First-principles data

crystal & space group & theory & result \\
\hline
C2 Re2 W1 & P6$_3$/mmc & r2SCAN & shear modulus 281 GPa; Young's modulus 689 GPa \\
Mo2 O8 Pt1 & Pnnm & HSEsol & formation energy -1.49 eV per atom \\
Ga2 O4 Pb1 & Ama2 & HSE06 & computed band gap 4.48 eV \\
Si(SO4)2 & P21/c & derived from a search for surface states (r²SCAN) & share of the crystal's semilocal gap that the face keeps 87 % \\